formula	case	method	remark	harmonic free energy of adsorption at 10 Pa and 200 °C [eV]	harmonic free energy of adsorption at 10 Pa and 300 °C [eV]	harmonic free energy of adsorption at 10 Pa and 400 °C [eV]
cyclo[C(CH3)(SiI3)CHCHCHCH] ring on Si-terminated ZrSi2(021) with lattice constants c < a < b	-	rev-vdW-DF2	this method missed its lab check on binding energies	0.30	0.62	0.94
Ni(Me-amd)2 adsorbed on Al-terminated Ni2Al3(10-11)	Me-amd: N,N'-dimethylacetamidinate	rev-vdW-DF2	this method missed its lab check on binding energies; some starts fell apart, so it may be short-lived	-3.66	-3.30	-2.95
OCHCHCO adsorbed on the Rh (100) facet	-	r2SCAN+rVV10//rev-vdW-DF2	the same calculation in rev-vdW-DF2 missed its lab check on binding energies	-2.03	-1.72	-1.41
Si2H6/Ti5Si3(0001) with mixed Si/Ti termination	-	RPBE//rev-vdW-DF2	the same calculation in rev-vdW-DF2 missed its lab check on binding energies; the program warned about an electronic state	-0.47	-0.21	0.04
Al(Me-AMD)Cl2 adsorbed on Al/Ru-terminated RuAl(110)	Me-amd: N,N'-dimethylacetamidinate	optB88-vdW//rev-vdW-DF2	the same calculation in rev-vdW-DF2 missed its lab check on binding energies	-0.60	-0.28	0.03
Al(CH3CH(CH2)CH3)2Cl adsorbed on Al-terminated D023-ZrAl3(110)	-	r2SCAN+rVV10//rev-vdW-DF2	the same calculation in rev-vdW-DF2 missed its lab check on binding energies; some starts fell apart, so it may be short-lived	-0.29	0.01	0.31
Al(iPr-amd)I2 adsorbed on Al/Cu-terminated θ-CuAl2(101)	iPr-amd: N,N'-diisopropylacetamidinate	rev-vdW-DF2	this method missed its lab check on binding energies; some starts fell apart, so it may be short-lived	0.28	0.60	0.92
MoO2I adsorbed on Mo/Si-terminated tetragonal MoSi2(110)	-	optB88-vdW//rev-vdW-DF2	the same calculation in rev-vdW-DF2 missed its lab check on binding energies	-3.38	-3.08	-2.78